Simulation summary

## MgRuGa₂ (P2₁/c)
r²SCAN results
unscreened Drude ħω_p: 2.00 eV
smallest principal Drude plasma energy ħω_p: 1.50 eV
lowest volume plasmon energy Ep: 16.22 eV
solar absorptance of an opaque sample: 51 %
visible light transmission (VLT) through a 10 nm film: 29 %
width of the energy range where the principal components of Re ε differ in sign: 0.00 eV

## Ca₃MgTe₄ (P4/mmm)
r²SCAN+rVV10 results
principal EFG component Vzz at the Mg site: -0.52 ×10²¹ V/m²
electric field gradient asymmetry η at the magnesium nucleus: 0.00
unsigned quadrupole coupling constant (QCC) of Mg: 2.48 MHz
highest Mg NQR frequency: 0.744 MHz